DFT results

r2SCAN+rVV10 gives a (010)-oriented surface of CaY3ZnInSe8 (#31) an E_vac − E_VBM of 6.05 eV.
hybrid DFT (HSE06) predicts that CsKNa2Li12Si4O16 (I4/m) has a calculated band-gap energy of 6.73 eV.
hybrid DFT (HSE06) predicts that ZrOSe (#198) has a calculated minimum direct energy gap of 3.60 eV and a calculated SOC-corrected band gap of 2.78 eV.
DFT (r2SCAN) gives SrCaBiTaO6 (#146) a stabilization energy due to electron self-trapping of 1.10 eV and an energy of the self-trapped electron level below the conduction band edge of 2.68 eV.
DFT (r2SCAN) gives beta-NaVO3 a net spin moment of 0.00 Bohr magnetons per atom.
DFT (r2SCAN) predicts that Na2TiMoO6 (#163) has an E_form of -2.48 eV atom⁻¹.
r2SCAN+rVV10 gives CaMgC3 (#11) a net spin moment of 0.00 Bohr magnetons per atom.
DFT (r2SCAN) gives BaSr3Ga2Nb2O12 (#129) an E_form of -2.96 eV atom⁻¹.
r2SCAN+rVV10 predicts that InGaI3 (#14) has an E_form of -0.54 eV atom⁻¹.
the study of a defect (r2SCAN, against HSE06's band edges, with one trapped carrier's self-interaction removed) gives strontium-site sodium in Sr2TiGeO6 (#225) a ΔHf of the defect at EF = E_VBM + Eg/2 in its most favorable growth limit of 0.11 eV.
DFT (r2SCAN) predicts that AlIr2O6 (P21/c) has an average volume per atom of 10.0 Å3/atom.
hybrid DFT (HSE06) predicts that TiV9O25 (P-1) (remark: the magnetic order is undecided) has a site magnetic moment (max.) of 0.75 Bohr magnetons, a spontaneous magnetization of 0.02 T and an energy gain of the FM state over the most stable alternative spin configuration of 0.0 meV per magnetic atom.
r2SCAN+rVV10, averaged at 300 K predicts that MgTi2O2(AsO4)2 (P21/c) has an avg. mh* of 4.06 mₑ.
hybrid DFT (HSE06) predicts that hexagonal antiperovskite Ba3SbN has a calculated band-gap energy of 1.48 eV.
hybrid DFT (HSE06) predicts that Ba2Bi2O5 (P21/c) has a calculated minimum direct energy gap of 3.00 eV and a calculated SOC-corrected band gap of 2.81 eV.
DFT (r2SCAN) gives TaWReC2N (#38) a B0 of 397 GPa.
r2SCAN+rVV10 gives a (101)-oriented surface of ZrNiGe (#62) (spin polarisation off) a surface energy γ of 2.15 J/m².
DFT (r2SCAN) predicts that LiCu3ZnSi2S7 (#9) has a B0 of 72 GPa.
the study of a defect (r2SCAN, against HSE06's band edges, with one trapped carrier's self-interaction removed) predicts that titanium-site aluminum in TiGeO4 (#65) has a ΔHf of the defect at EF = E_VBM + Eg/2 in its most favorable growth limit of 0.47 eV.
DFT (r2SCAN) gives a (011)-oriented surface of Sn7Nb12O44 (#2) a surface energy γ of 1.21 J/m².
BEEF-vdW gives B2 FeCo (Pm-3m) a calculated band-gap energy of 0.00 eV. Experiment gives FeCo (phase not stated) a band gap of 0 eV (metallic, no gap).
DFT (r2SCAN) gives the (10-10) surface of Ba2Pt3Ag8Cd6 (R-3m) a surface energy γ of 0.85 J/m².
r2SCAN+U predicts that Ni11Mn3O16 (C2/m) has an E_form of -1.42 eV atom⁻¹.
r2SCAN+rVV10 predicts that MgCuP (#62) has a volumetric mass density of 4.54 g cm⁻³, an energy relative to the most stable decomposition products of -24 meV per atom and a cohesion energy of 3.68 eV atom⁻¹.
DFT (r2SCAN) predicts that Ti8Ga5C4 (#187) has a volumetric mass density of 5.45 g cm⁻³, a cohesion energy of 5.62 eV atom⁻¹ and a density of states at the Fermi level of 0.342 per eV per atom.
HSE06+D3 predicts that GaSCl (#160) has a calculated band-gap energy of 3.96 eV.
DFT (r2SCAN) predicts that a (111)-oriented surface of Mo3Al2C (#213) has a surface energy γ of 2.32 J/m².
the study of a defect (r2SCAN, against HSE06's band edges) gives hydrogen at an interstitial site in orthorhombic antiperovskite Sr3SiO a ΔHf of the defect at EF = E_VBM + Eg/2 in its most favorable growth limit of 0.80 eV.
a hydrogen-like model (on r2SCAN+rVV10's band mass) predicts that hydrogen at an interstitial site in CdAs2O6 (#162) (remark: a hydrogen-like estimate) has a DD-RSH-CAM donor level of Hi below the conduction band minimum of 0.04 eV and a deepest defect level from the nearest band edge (DD-RSH-CAM) of 0.04 eV.
DFT (r2SCAN) gives Ta3B4As2 (Immm) a net spin moment of 0.00 Bohr magnetons per atom.
DFT (r2SCAN) predicts that Ta4Si3O16 (#217) has a net spin moment of 0.00 Bohr magnetons per atom.
the study of adsorption in HSE06 (starting from r2SCAN's structures) predicts that the (10-2) surface of Ba3CdSi2 (P21/c) has a hybrid-DFT (HSE06) adsorption energy for *O of -1.50 eV and a HSE06 adsorption energy difference ΔE_O* − ΔE_S* of 0.77 eV.